tetragonal ordered CdSe0.5S0.5 [I-42d] | a fit to the RPA's screening (on r²SCAN's bands) | inverse screening radius 1.19 Å⁻¹
tetragonal Ga3CuAs2Te2 [P-4m2] | HSE06+D3 | theoretical minimum vertical gap between the valence and conduction bands 1.08 eV | theoretical band-gap energy (incl. SOC) 0.91 eV | mass density 5.84 g/cm³ | formation energy ΔEcp relative to the most competing phases 16 meV/atom
rhombohedral CaSb2Te4 [R-3m], neutral vacant tellurium site (Va_Te) | r²SCAN+rVV10 | vacancy-induced change in total magnetic moment 0.00 μ_B
trigonal Sr2H3I [P-3m1] | r2SCAN | mass density 4.25 g/cm³ | formation energy ΔEcp relative to the most competing phases 2 meV/atom | cohesion energy 2.99 eV/atom
orthorhombic Mg2GeO4 (magnesium orthogermanate) [Imma] | a fit to the RPA's screening (on r²SCAN's bands) | inverse screening radius 1.44 Å⁻¹
orthorhombic Sn15Cu48Cr [Fmm2], spin-restricted | r2SCAN | formation enthalpy 0.1 eV/atom
anti-NiAs-type niobium nitride, dilute-limit Cl incorporation | r2SCAN | solution energy of Cl on the N site 3.53 eV | solution energy of Cl on the N site at saturation 5.51 eV | ΔV per Cl-for-N substitution 10.7 Å^3
MgZn2-type Ru2Zr(0001) slab | r2SCAN | E_surf 2.7 J/m^2
cubic ordered RuSn0.0625Si0.9375(110) slab [Fm-3m] | r2SCAN | E_surf 1.6 J/m^2
RhSb [Pnma], (011) surface | RPA, on RPBE's structures | adsorption energy of CO in the random phase approximation -0.77 eV
thortveitite-type scandium pyrogermanate, selenium interstitial (Se_i) | r2SCAN | relaxation volume Ω_rel of an interstitial selenium atom 10.9 Å^3 | change in total magnetization of the cell upon insertion of one Se atom 0.00 μ_B
tetragonal Zr3Ge2 [P4/mbm] | r²SCAN+rVV10 | magnetic moment 0.0 Bohr magnetons per atom